crystal & system & method & remark & longest Co–P bond in the adsorbed species [Å] & longest F–P bond in the adsorbed species [Å] & Co–H bond length in the adsorbate [Å] \\
\hline
CoH(PF3)4 on Co/Si-terminated CoSi(100) with 15.4 preadsorbed Si atoms per nm² & periodic surface cell of 1.56 square nanometres & rev-vdW-DF2 & the layer is metastable & 2.08 & 1.58 & 1.53 \\